Calculated properties

| Formula | Symmetry | Case | Method | Calculated energy band gap [eV] |
|---|---|---|---|---|
| CaO₈Pd₄ | R3̄m | on the lattice of BaPd4O8 | HSE | 0.00 |
| rhombohedral perovskite KNbO₃ | - | - | HSE | 3.89 |